1. (Y, P) co-doped monoclinic Hf0.5Zr0.5O2 (P21/c) with 3.12% Y and 3.12% P on the cation sites, no applied stress, one SQS realization with cell contents Hf15Zr15YPO64: HSE06 (remark: not checked against measurements) tr(ε∞)/3 4.30
2. monolayer α-In2Se3-type In2S2Se whose planes run S, In, S, In, Se from the bottom, polar form: fourfold metal down, structure: reversed, fourfold metal up, lattice of the polar form: r2SCAN (remark: not checked against measurements) energy of the valence band top measured from the vacuum level above -5.743 eV, conduction band minimum relative to the top vacuum level -3.861 eV
3. hydroxylated anatase TiO2(001) at a terminal-OH coverage of 4.7 per square nanometre, band of the Ti-O stretch of OH bonded to Ti (the lower in wavenumber of 2 such; 3 modes per cell), 1.3 nm² surface cell: rev-vdW-DF2 (remark: the real surface's full reconstruction is left out) average length of the stretching bonds 1.853 Å
4. equilibrium in water between reactants [Au(NH2OH)(H2O)]⁺ + NH2OH and products [Au(NH2OH)2]⁺ + H2O, ligand, in any protonation state: hydroxylamine: PBE0-D3(BJ)/SMD//B3LYP-D4 with no outer waters (remark: the same calculation in ωB97M-V/SMD missed its lab check; the method's mean absolute error on like measurements is 10.0 log units) binding constant expressed as log10 K at 25 °C 10.2
5. amorphous indium gallium zinc oxide with an atomic ratio of In:Ga:Zn = 10:1:1, Zn atom (bonded to 4 O; to 5 O without the defect; 2.50 Å from the defect) at an O vacancy (charge +2; the missing O was bonded to 2 In and 2 Zn; nearest metals Zn at 2.2 Å, In at 2.3 Å, In at 2.5 Å, Zn at 2.5 Å and In at 3.4 Å): HSE06 on r²SCAN geometries (remark: such values missed their lab check; a learned potential made the glass) nuclear quadrupole coupling constant C_Q of ⁶⁷Zn 50.0 MHz
6. the reaction CH3CH* → CH2CH* + H* on Si-terminated HfSi(210) (axes b < c < a): r²SCAN+rVV10//rev-vdW-DF2 (remark: the same calculation in rev-vdW-DF2 missed its lab check) reaction barrier measured from the adsorbed reactant 0.86 eV
7. titanium(III) nitride (space group Fm-3m), vacancy-mediated migration of rhodium, replacing nitrogen, with a nitrogen-site vacancy as its partner: r2SCAN Bader charge on Rh at the saddle point -1.19 e, magnetic moment of Rh at the transition state 0 Bohr magnetons, relaxation volume at the saddle point 19.7 Å3, d_min(Rh-N) at the TS 2.15 Å, d_min(Rh-Ti) at the TS 2.22 Å
8. bare C54-phase TiSi2(001), surface Ti atom (bonded to 8 Si, and to Cl and Si of the adsorbate; level with the adsorbate-free surface's top heavy atom; one of 2 alike) beside intact adsorbed SiCl2, θ = 0.64 nm⁻²: RPBE ΔSCF on r²SCAN+rVV10 geometries (remark: its lab check passed, but had no case like this; the thin slab distorts; the surface is metastable, as it has a lower form; its calibration, in a metal, may not carry over; at best metastable, as a reacted form is lower) BE(Ti 2p3/2) relative to the Fermi edge with single-line experimental calibration 453.84 eV
9. extra Ge atom in OSG (SiCOH) with a CH3:Si ratio of 1:3, q = +1 e, Fermi level in mid-gap, arithmetic mean over the global-minimum sites of the cells: r2SCAN (remark: not checked against measurements; the glass is a bond-switching model) solution energy referenced to bulk Ge 3.25 eV, solution energy relative to a free Ge atom -0.63 eV
10. amorphous In-Ga-Zn oxide (In:Ga:Zn = 3:1:2), O atom (bonded to 4 In; 2.93 Å from the defect) at an O vacancy holding one H (charge +1; as H on metal; the missing O was bonded to 3 In and 1 Ga; nearest metals Ga at 1.9 Å, In at 2.2 Å, In at 2.3 Å, In at 2.7 Å and Zn at 3.0 Å): r2SCAN (remark: such values missed their lab check; a learned potential made the glass) ¹⁷O quadrupole coupling constant (C_Q) -2.35 MHz, EFG asymmetry parameter η 0.45
11. amorphous In-Ga oxide (In:Ga = 1:5), O atom (bonded to 1 In and 2 Ga at 1.81 to 2.57 Å), defect-free, quenched sample 3: LAK on r²SCAN geometries (remark: such values missed their lab check; a learned potential made the glass; the sign means little, as η is near 1) ¹⁷O quadrupole coupling constant (C_Q) 4.48 MHz
12. amorphous oxide of In and Zn in the atomic ratio 1:1, Zn atom (bonded to 4 O at 1.99 to 2.06 Å), quenched sample no. 6, free of defects: LAK on r²SCAN geometries (remark: such values missed their lab check; a learned potential made the glass) nuclear quadrupole coupling constant C_Q of ⁶⁷Zn 35.2 MHz
13. Si3Ge (P-4m2) with Ga on 0.694% of the Si sites (2.5×10²⁰ cm⁻³), ordered alloy, periodic array of neutral dopants, site beside 2 Si and 2 Ge, at the undoped r2SCAN lattice, site symmetry mm2, no spin-orbit coupling: LAK on r²SCAN geometries (remark: not checked against measurements; another form is close in energy, and other methods may prefer it) energy difference between the valence band edge and the Fermi level (Ev − EF) 0.151 eV, EC − EF 1.030 eV
14. Ni3Sn4 (space group C2/m), Ni3Sn4-type structure, axes b < c < a, β = 105°, in shear on (010) along [001], other stresses relaxed: r2SCAN true shear stress at a shear strain of 1.4% 0.84 GPa, true shear stress at a shear strain of 3.5% 2.07 GPa, true shear stress at a shear strain of 7% 4.00 GPa, true shear stress at a shear strain of 10.5% 5.73 GPa, true shear stress at a shear strain of 14% 7.09 GPa, true shear stress at a shear strain of 17.5% 7.91 GPa
15. a free-standing (0001) film of 7 cation layers cut from wurtzite (P63mc) ZnO, 2×2 cell, with 2 × (OH⁻ added on the positive face and H⁺ added on the negative face), doped with 1 In for Zn and 1 N for O per 36 Å² cell, dopants in the outermost cation layer at the polarization's negative face: r²SCAN+rVV10 (remark: not checked against measurements) solution energy (taking up bixbyite In2O3 and NH3 and giving off wurtzite ZnO and H2O) 1.228 eV per In
16. Zr(CH3)2* + H* → Zr(CH3)* + CH4* on the Si-terminated (021) surface of ZrSi2, indexed with axes c < a < b: RPBE//rev-vdW-DF2 (remark: the saddle is only one stage's, and another may be higher; DFT didn't follow the whole path) ΔE‡ from the separately adsorbed reactants 0.97 eV
17. amorphous In-Ga-Zn oxide (In:Ga:Zn = 1:2:1), metal with a share of the trapped electrons at an O vacancy (charge 0): LAK ΔSCF on r²SCAN geometries (remark: not checked against measurements; a learned potential made the glass; some sites include a lasting rearrangement of the glass) In 3d core-level shift (CLS) averaged over 17 In sites and referenced to the mean In binding energy in the defect-free film -0.34 eV, minimum In 3d core-level binding-energy shift over 17 In sites (relative to the In mean in the defect-free film) -1.00 eV, maximum ΔEB(In 3d) over 17 In-occupied sites, referenced to the mean for In in the defect-free film 0.23 eV, In 3d binding energy shift scatter (1σ, 17 sites where the selected atom is In) 0.34 eV, In 3d ⟨ΔEb⟩ over the 3 sites with bonds to 3 O (zero at the mean In binding energy of the film without defects) -0.24 eV, In 3d ⟨ΔEb⟩ over the 10 sites with bonds to 4 O (zero at the mean In binding energy of the film without defects) -0.29 eV
18. reaction Ru(CH3NC(CH3)NCH2)(Me-amd)(CO)2* → Ru(Me-amd)(CO)2* + CH3NC(CH3)NCH2* on Al/Ru-terminated RuAl(110), Me-amd: N,N'-dimethylacetamidinate: harmonic transition-state theory on RPBE//rev-vdW-DF2 (remark: the barrier may be far too high, as the path may not begin at the reactant's lowest pose) decadic logarithm of the forward rate coefficient in s⁻¹ at 200 °C 3.4, decadic logarithm of the forward rate coefficient in s⁻¹ at 300 °C 5.1, decadic logarithm of the forward rate coefficient in s⁻¹ at 400 °C 6.3, log10(k_rev/s⁻¹) at 300 °C, per site at unit coverages -1.8
19. amorphous In-Ga oxide (In:Ga = 3:1), O atom (bonded to 2 In and 1 Ga; 3.65 Å from the defect) at an O vacancy holding one H (charge +1; as H on metal; the missing O was bonded to 3 In and 1 Ga; nearest metals Ga at 2.0 Å, In at 2.1 Å, In at 2.2 Å, In at 2.4 Å and In at 3.6 Å): HSE06 on r²SCAN geometries (remark: such values missed their lab check; a learned potential made the glass) ¹⁷O quadrupole coupling constant (C_Q) 4.67 MHz
20. clean α-Al2O3(0001), surface Al atom (bonded to 3 O, and to O of the adsorbate; 0.3 Å above the adsorbate-free surface's top heavy atom) beside intact adsorbed COS, θ = 0.73 nm⁻²: r²SCAN ΔSCF on r²SCAN+rVV10 geometries (remark: its lab check passed, but had no case like this) Al 2p3/2 binding energy shift relative to the substrate peak 0.22 eV, initial-state term of ΔEB(Al 2p3/2) relative to the substrate line -0.20 eV, final-state relaxation term in BE(Al 2p3/2) − BE(substrate Al 2p3/2) 0.42 eV
21. AlN(0001) with 0.75 F per top-layer Al atom, surface Al atom (bonded to 3 N, and to P of the adsorbate; 1.7 Å below the adsorbate-free surface's top heavy atom) beside intact adsorbed PH3, θ = 1.00 nm⁻²: r²SCAN on r²SCAN+rVV10 geometries (remark: the slab has an unscreened polarization field; a bond of the surface opens) ground-state q_Bader(Al) 2.36 e, atoms-in-molecules (AIM) charge on Al with the core vacancy present and its charge counted 2.44 e
22. perovskite SrHfO3 with 1 In for Hf and 1 interstitial H in 8 formula units, lowest arrangement found, stress-free, space group P1, pseudocubic axes a ≤ b ≤ c, single domain at 0 K and fixed strain: LDA (remark: not checked against measurements) dielectric constant along c between fields of ±1 MV/cm 29.5, induced dipole moment per unit volume at 1 MV/cm along +c or −c, whichever is dielectrically stiffer 2.51 μC/cm², stored energy per unit volume at 1 MV/cm applied along c in the stiffer sense 1.25 J/cm³, dielectric polarization induced by a c-axis bias of 1 MV/cm of the softer polarity 2.52 μC/cm², stored energy density at 1 MV/cm along c (softer field polarity) 1.26 J/cm³
23. 2-cation-layer free-standing (100) slab of α-PbO2-structured GeO2 (Pbcn), indices based on a 4.3 × 5.3 × 4.8 Å unit cell, bare surfaces: r²SCAN+rVV10 (remark: not checked against measurements; the film left that phase as it relaxed, and what it became depends on the search) average bond length d_avg of surface O coordinated to 2 metal atoms 1.75 Å, average Bader charge of 2-fold coordinated surface O -1.18 e, average bond length d_avg of surface O coordinated to 3 metal atoms 1.91 Å, average Bader charge of 3-fold coordinated surface O -1.28 e
24. TaC (space group Fm-3m), in shear on (111) along [11-2], other stresses relaxed: r2SCAN length of the most stretched Ta–C bond at 0% shear strain 2.231 Å, length of the most stretched Ta–C bond at 1.4% shear strain 2.237 Å, length of the most stretched Ta–C bond at 3.5% shear strain 2.247 Å, length of the most stretched Ta–C bond at 7% shear strain 2.266 Å, length of the most stretched Ta–C bond at 10.5% shear strain 2.287 Å
25. OH-terminated α-cristobalite SiO2(101) with 4.9 OH nm⁻² as single silanols, reaction O-Zr(NEtMe)3* + H2O + H2O → O-Zr(NEtMe)2(OH)* + HNEtMe + H2O (co-reactant's ligand exchange; following O-H* + Zr(NEtMe)4 → O-Zr(NEtMe)3* + HNEtMe; the grafted Zr is bonded to one O and one OH of the surface), cell area 1.63 nm²: HSE06-D3(BJ)//r²SCAN+rVV10 (remark: not checked against measurements; other bonds change too) energy of reaction ΔEr (reactants and products both separated) -1.55 eV, reaction energy ΔE from non-interacting reactants to adsorbed products, desorption not included -2.00 eV, energy of desorption of both gaseous products 0.45 eV
26. GaN capped with SiO2 on its polar surfaces, added O atom (bonded to 4 Ga at 1.98 to 2.22 Å; 1.4 Å into the GaN from the interface at the Ga face (0001) of GaN) at an N vacancy with added O (charge 0; spin moment 1 μB; 1.4 Å into the GaN from the interface at the Ga face (0001) of GaN) in a stack: PBEsol ΔSCF on HSE06 geometries (remark: atoms' shifts narrowly missed their lab check; one small model of the interface; the mean of any spin-split line; includes this model's interface dipole) O 1s XPS peak shift toward higher binding energy from the average position inside the amorphous SiO2 before the defect is introduced -0.23 eV
27. hexagonal La2O3 (space group P-3m1), Si on La's site next to Y on La's site, in its lowest form at each charge: HSE06 (remark: not checked against measurements) variation in defect formation energy with Fermi level at the top of the valence band, charge state +1, isotropic volume change of -1.5% -76 meV, variation in defect formation energy with Fermi level at the top of the valence band, charge state +1, isotropic volume change of +1.5% 47 meV, change in defect formation energy at -2% biaxial strain in the (001) plane for charge state +1, with the Fermi level at the VBM -777 meV, change in defect formation energy at +2% biaxial strain in the (001) plane for charge state +1, with the Fermi level at the VBM 627 meV, ΔEf (q = +1, EF = E_VBM) at -1% strain under uniaxial stress along [100] -33 meV, ΔEf (q = +1, EF = E_VBM) at +1% strain under uniaxial stress along [100] 62 meV
28. decomposition of Ni(CH2CHCH2)2* to Ni(CH2CHCH2)(CH2CHCH)* + H* over Ni/Si-terminated NiSi(111) in the presence of coadsorbed CH3 (5.2 nm⁻²), supercell area of 1.16 nm²: harmonic transition-state theory on RPBE//rev-vdW-DF2 (remark: the surface itself rearranges; the layer rearranges into a higher form than its reference, and a lower one may exist; may be too fast, as any rise to the separated fragments isn't counted) log10(sr) at 300 °C, with sr the reactive sticking coefficient without blocking by the layer -36.6
29. one C atom on free-standing graphene with a divacancy rebuilt as three pentagons and three heptagons: RPBE-D3(0) on r²SCAN+rVV10 geometries (remark: r2SCAN+rVV10 missed the one such barrier measured; bonds of the sheet break open; may not be converged; changing places with one of the sheet's atoms may be far easier; partly strain, at r2SCAN+rVV10's lattice constant) energy of the membrane-crossing transition state relative to the separated atom and sheet -3.22 eV, transition-state energy for passing through, relative to an adatom on the pristine sheet -2.09 eV
30. cubic boron monoarsenide, manganese replacing boron (MnB), most stable configuration of each charge state: DD-r²SCAN (remark: not checked against measurements) relaxation volume ΔV_rel of the 0 charge state 16.8 Å3, lower bound over defect orientations of the formation energy change per unit tensile biaxial strain in the (001) plane, defect charge 0 -323 meV/%, largest (most positive or least negative) strain derivative of the formation energy among defect orientations, (001) biaxial tension, q = 0 -188 meV/%, strain derivative of the defect formation energy for uniaxial stress along [110] (tensile strain positive), charge state 0, minimum over defect orientations -159 meV/%, strain derivative of the defect formation energy for uniaxial stress along [110] (tensile strain positive), charge state 0, maximum over defect orientations -93 meV/%
31. zinc-blende gallium monophosphide, oxygen–oxygen complex (OP–OP), charge +2, C2v symmetry, local vibrational mode: the 6th highest of 6 found about its light atoms, shared by the defect's O and O, in a phonon gap: r2SCAN (remark: its lab check passed, but had no case like this) harmonic wavenumber 278 cm^-1, harmonic wavenumber ν̃ of the doubly ¹⁸O-labelled defect (both ¹⁶O replaced) 269 cm^-1
32. gas-phase abstraction Ru(chd)(CO)3 + F → Ru(cyclo[CH2CHCHCHCHCH])(CO)3 + HF, chd: 1,3-cyclohexadiene: ωB97X-D3(BJ) ΔSr(T = 298 K, P = 1 bar) 36.7 J/(mol K), reaction zero-point energy change ΔE_ZPE -12.9 kJ/mol